DFT results

PBE+D4 run on zinc-blende indium nitride, (110) surface plane, slab thickness = 10.7 Å finished: VBM depth below vacuum = 5.21 eV
DFT-PBE run on monoclinic Cd2Ba3As4 (C2/m), (010) surface plane, slab thickness = 9.3 Å finished: VBM depth below vacuum = 3.11 eV
DFT (LDA) run on rhombohedral Hf2N2ClBr (R3m), 2D slab, 1-layer-thick film (remark: doubtful) finished: VBM depth below vacuum = 6.27 eV
DFT (LDA) run on low quartz (silica), (0001) surface plane, slab thickness = 9.1 Å finished: VBM depth below vacuum = 8.66 eV; vs measured: SiO2 (amorphous): ionisation energy = 9.4 eV
r²SCAN+D3(BJ) run on rhombohedral antimony triiodide (R-3), 2D slab, 2 ML finished: VBM depth below vacuum = 6.24 eV
DFT-PBEsol run on rhombohedral Cs2ClBr (R-3m), (10-10) surface plane, slab thickness = 5.9 Å finished: VBM depth below vacuum = 5.39 eV
WC run on Al6Te3Se2S, 2D slab (remark: doubtful) finished: VBM depth below vacuum = 5.10 eV
HSEsol run on rhombohedral SnPbSe2 (R-3m), (11-20) surface plane, slab thickness = 8.5 Å finished: VBM depth below vacuum = 4.91 eV
DFT (r2SCAN) run on trigonal InAl5N6 (P31m), (10-10) surface plane, slab thickness = 14.4 Å finished: VBM depth below vacuum = 6.25 eV
BLYP run on cubic diamond (carbon), (110) surface plane, H-terminated 5.0 Å slab finished: VBM depth below vacuum = 3.59 eV
PBE0+D3(BJ)-ATM run on cesium chloride, (110) slab, thickness of about 14 Å, with substitution of the outermost Cl by F finished: VBM depth below vacuum = 5.56 eV
DFT (LDA) run on rhombohedral InScY2N4 (R3m), (11-20) surface plane, slab thickness = 5.0 Å finished: VBM depth below vacuum = 3.52 eV